Computed values

monoclinic Ti3NbSi4 in Pm | GGA-PBEsol | avg. NN distance at the Nb site (7 neighbors): 2.631 angstrom
monoclinic Nb3HfSi4 in Pm | GGA-PBEsol | avg. NN distance at the Nb site (7 neighbors): 2.653 angstrom
monoclinic VNb3B4 in Pm | GGA-PBE | avg. NN distance at the Nb site (7 neighbors): 2.416 angstrom